{"formula": "La2AlGe", "sg": "Amm2", "xc": "r²SCAN", "theoretical density [g cm⁻³]": 5.55, "energy relative to competing phases [meV per atom]": 33, "cohesive energy (E_coh) [eV atom⁻¹]": 4.58, "electronic density of states at the Fermi level N(EF) [per eV per atom]": 0.57}
{"formula": "Sr2PdIn6", "sg": "P-3m1", "xc": "r²SCAN", "shear modulus μ [GPa]": 17, "modulus of elasticity in tension [GPa]": 45}